| compound | system | theory | remark | result |
|---|---|---|---|---|
| indium phosphide | nearest-neighbor V_P–C_P pair, charge state +2 | r2SCAN | such values missed their lab check, which had only other elements; one k-point can split like atoms by about 0.3 eV | initial-state In 3d core-level binding energy shift relative to the pristine crystal for an atom 1.7 Å from the defect center 0.70 eV; initial-state In 3d core-level binding-energy shift relative to the perfect crystal, averaged over 2 atoms 3.1 Å from the defect center 0.21 eV; initial-state P 2p core-level binding-energy shift relative to the perfect crystal, averaged over 2 atoms 3.5 Å from the defect center 0.57 eV; initial-state In 3d core-level binding-energy shift relative to the perfect crystal, averaged over 2 atoms 3.8 Å from the defect center 1.08 eV; initial-state In 3d core-level binding energy shift relative to the pristine crystal for an atom 4.2 Å from the defect center 0.14 eV; initial-state P 2p core-level binding energy shift relative to the pristine crystal for an atom 4.6 Å from the defect center 0.28 eV |
| CuAu-I ordered In₀.₅Ga₀.₅As | Pd_Ga defect, ordered model with indium and gallium on alternate (001) planes (actual alloy mostly disordered), defect charge -1 | r2SCAN | such values missed their lab check, which had only other elements; one k-point can split like atoms by about 0.3 eV | initial-state In 3d core-level binding-energy shift relative to the perfect crystal, averaged over 4 atoms 4.0 Å from the defect center -0.21 eV; initial-state In 3d core-level binding-energy shift relative to the perfect crystal, averaged over 4 atoms 4.1 Å from the defect center -0.21 eV; initial-state Ga 2p core-level binding-energy shift relative to the perfect crystal, averaged over 4 atoms 4.3 Å from the defect center -0.46 eV |